DFT results

When the etch step (*Ge)GeI3 → *GeI + GeI2(g) (GeI2 leaving; once the site has reacted with 2 HI) on Ge(100)-(2×1), with one H on each dimer atom (1.28 nm² cell) is calculated with r2SCAN+rVV10 (remark: may include the relief of strain in an etched pit), the new Ge-I bond length in the product is 2.63 Å.